DFT results

A surface Ru atom (bonded to 9 Ru, and to O of the adsorbate; 1.2 Å below the adsorbate-free surface's top heavy atom) beside reacted SOCl2 (split into OS (on Ru) and 2 × Cl (on Ru)) on Ru(0001), with a quarter layer of O in hcp hollows (2×2) (coverage 0.99 per nm²) was studied in r²SCAN ΔSCF on r²SCAN+rVV10 geometries (remark: other products may be lower), where its BE(Ru 3d5/2) relative to the Fermi edge with single-line experimental calibration equals 279.77 eV, its ΔEB(Ru 3d5/2) relative to the substrate line equals -0.23 eV, its initial-state term of ΔEB(Ru 3d5/2) relative to the substrate line equals -0.17 eV and its final-state (screening) contribution to the Ru 3d5/2 binding energy shift from the substrate line equals -0.06 eV.